Simulation summary

## otherwise hydrogen-terminated Si(001) 2x1 surface with rebonded SB-type steps, reaction Cl* + H* → HCl(g) (recombinative desorption) at the two atoms of the upper terrace's last dimer (Si-Cl and Si-H), 4.73 nm² surface cell
transition-state theory on RPBE//r²SCAN+rVV10 results
remark: r2SCAN+rVV10 missed its lab check on barriers; a bare dimer is flat rather than buckled in some state; the products lie above the transition state
log10 of k in 1/s for the activated step at a temperature of 400 °C: -4.1
log10 of k in 1/s for the activated step at a temperature of 600 °C: 0.0
log10 of k in 1/s for the activated step at a temperature of 800 °C: 2.6
log10 of k in 1/s for the activated step at a temperature of 1000 °C: 4.4

## reaction Ni(tmeda)Cl2(g) + 3 SiH2Cl2(g) → NiSi2(s) + tmeda(g) + SiCl2(g) + 6 HCl(g), tmeda: tetramethylethylenediamine
ωB97M(2) with measured sublimation enthalpies and rev-vdW-DF2's formation energy of the solid results
remark: the same calculation in ωB97M-V missed its lab check
ΔHr at 298 K: 4.69 eV

## amorphous InGaZnO4 surface with OH at an areal density of 6.9 nm⁻², surface Ga atom (bonded to 3 O, and to O of the adsorbate; 1.2 Å below the adsorbate-free surface's top heavy atom) beside reacted MeOH (split into CH3O (on Ga) and H (on O)), at a coverage of 0.86/nm²
HSE06 ΔSCF on r²SCAN+rVV10 geometries results
remark: its lab check passed, but had no case like this; one small patch, and a learned potential made the glass; the surface is metastable, as it has a lower form; its calibration, in a metal, may not carry over; other products may be lower
Ga 2p3/2 core-level binding energy (CLBE, from the surface's pre-adsorption vacuum level, aligned to one measured peak): 1122.21 eV

## D022 Al3Nb in I4/mmm, at the r2SCAN equilibrium geometry
r²SCAN results
areal ballistic conductance for transport normal to the (001) plane: 0.101 ×10¹⁵ S/m²
areal ballistic conductance for transport normal to the (100) plane: 0.0874 ×10¹⁵ S/m²
areal ballistic conductance for transport normal to the (110) plane: 0.0857 ×10¹⁵ S/m²
areal ballistic conductance for transport normal to the (101) plane: 0.0948 ×10¹⁵ S/m²
areal ballistic conductance for transport normal to the (111) plane: 0.0911 ×10¹⁵ S/m²

## vacancy-compensated Mg-doped Pca2₁ HfO2, Mg on 3.12% of cation sites and vacancies on 1.56% of O sites, in-plane lattice fixed to the polar phase's (001) plane at -3% biaxial strain, most stable orientation of this phase, one Hf31MgO63 special quasirandom structure
PBEsol results
remark: not checked against measurements
energy relative to the polar orthorhombic Pca2_1 film: -60.4 meV per formula unit

## wurtzite Al0.83Sc0.17N with Gd on 12.5% of the cation sites, stress-free, one quasi-random Al34Sc8Gd6N48 cell, single domain
PBEsol results
remark: the same calculation in r2SCAN+rVV10 missed its lab check
piezoelectric strain coefficient d33: 19.3 pm/V
piezoelectric strain coefficient d31: -7.6 pm/V
piezoelectric strain coefficient d15: -3.8 pm/V
d33,f (clamped film, along c): 10.68 pm/V

## amorphous In-Ga oxide (In:Ga = 2:1), O atom (bonded to 4 In; 3.69 Å from the defect) at interstitial H (charge -1; as H on metal; nearest metals In at 1.9 Å, In at 2.0 Å, In at 2.4 Å, Ga at 2.7 Å and Ga at 3.2 Å)
HSE06 on r²SCAN geometries results
remark: such values missed their lab check; a learned potential made the glass; usually not the lowest form at this charge
¹⁷O QCC (C_Q): -2.63 MHz

## gaseous NbBr4, name: niobium tetrabromide
ωB97M-V//ωB97X-D3(BJ) results
Nb 4d contribution to the orbital from which the electron is removed in vertical ionisation: 64 %
Br 4p contribution to the orbital from which the electron is removed in vertical ionisation: 31 %
proportion of the orbital vacated on vertical ionisation lying outside the occupied shells of the free atoms: 5 %
r_rms of the orbital vacated on vertical ionisation: 1.8 Å

## orthorhombic Si2N2O in Cmc21, aluminum–hydrogen defect pair (Al_Si–H_i), q = -1, S = 1/2, approximately C1 symmetry
r²SCAN on HSE06 geometries results
remark: this charge is never the stable one
net unpaired spin on all aluminum atoms combined: 0.00 electrons
net unpaired spin on all hydrogen atoms combined: 0.83 electrons
net unpaired spin on all nitrogen atoms combined: 0.12 electrons
net unpaired spin on all oxygen atoms combined: 0.06 electrons
net unpaired spin on all silicon atoms combined: 0.00 electrons

## clean Cu(111) surface, Ge atom (bonded to 3 Cu of the surface) of reacted GeCl2 (split into Ge (on Cu) and 2 × Cl (on Cu)), at a coverage of 1.14/nm²
RPBE ΔSCF on r²SCAN+rVV10 geometries results
remark: its lab check passed, but had no case like this; a 3p hole stands in for the 3d one; other products may be lower
Ge 3d5/2 core-level binding energy relative to EF (calibrated against one experimental peak): 28.48 eV

## rutile TiO2 with 1 Ti replaced by Ga and 1 by Ta in a supercell of 8 formula units, most stable configuration found, cell and ions fully relaxed, Cm symmetry, ideal rutile axes (a ≤ b)
PBEsol results
remark: not checked against measurements; undoped rutile TiO2 comes out much too soft; includes local shifts around the defects
mean Ti polar displacement along the a axis: 0.023 Å
average Ti polar off-centering along b: 0.023 Å
mean polar displacement Δ_Ti along c: 0.032 Å

## Zr at the [1-210](10-12) STGB in hcp Ru (tilt axis [1-210], boundary plane (10-12)), Γ = 1/0.69 atoms/nm²
PBEsol results
remark: only its sign in r2SCAN was checked against measurements
Rice-Wang change in work of separation per solute atom, solute left in its as-cleaved position (negative if embrittling): -0.21 eV